compound, space group, case, theory, DOS near E_F (about ±0.2 eV) [states/eV per atom], avg. Fermi velocity v_F [10⁵ m/s]
tetragonal PdAg3, I4/mmm, "under uniaxial strain of +3% in the [001] direction, other dimensions fixed", r²SCAN, 0.276, 10.73